Calculated properties

[r²SCAN] Ba2YIrO6 [Fm-3m]: vibrational free energy (50 K) = 52 meV/atom, vibrational free energy (100 K) = 50 meV/atom, vibrational free energy (200 K) = 37 meV/atom, vibrational free energy (298 K) = 15 meV/atom, vibrational free energy (600 K) = -91 meV/atom, vibrational free energy (1000 K) = -288 meV/atom
[r²SCAN] CaLaCuSe2S [Cmcm]: nearest neighbours (Cu–S) = 2.42 Å, nearest neighbours (Cu–Se) = 2.45 Å, nearest neighbours (Ca–S) = 2.93 Å, nearest neighbours (La–S) = 2.93 Å
[r²SCAN] orthorhombic Zn2SnO4 [Cmmm], temperature: 300 K: lattice thermal conductivity within one 100 nm grain (a) = 8.0 W/(m K), lattice thermal conductivity within one 100 nm grain (b) = 5.5 W/(m K), lattice thermal conductivity within one 100 nm grain (c) = 11 W/(m K)
[r2SCAN+rVV10] monoclinic Ba2InBiO [P21/m]: rms displacement at 298 K (Bi, a) = 0.112 Å, rms displacement at 298 K (Bi, b) = 0.105 Å, rms displacement at 298 K (Bi, c) = 0.128 Å, rms displacement at 298 K (O, a) = 0.115 Å, rms displacement at 298 K (O, b) = 0.115 Å, rms displacement at 298 K (O, c) = 0.126 Å
[r2SCAN+U] rhombohedral NiGeF6 [R-3], temperature: 600 K: frequency below which heat is carried (50%) = 70 cm-1, frequency below which heat is carried (90%) = 174 cm-1
[r²SCAN] monoclinic KNaCdO2 [C2/c]: mean on site force constant (K) = 37 N/m, mean on site force constant (Na) = 71 N/m, mean on site force constant (Cd) = 154 N/m, mean on site force constant (O) = 111 N/m
[r²SCAN] monoclinic PrB3O6 [C2/c] (remark: 4f levels left out): energy above hull = 0.0 meV/atom, density = 4.33 g/cm³
[r2SCAN + spin-orbit coupling] Cd4Al6O12S [I-43m], electrons: Seebeck coefficient at 600 K (doping 1e+18 per cm³) = -465 μV/K, Seebeck coefficient at 600 K (doping 1e+19 per cm³) = -271 μV/K, Seebeck coefficient at 600 K (doping 1e+20 per cm³) = -105 μV/K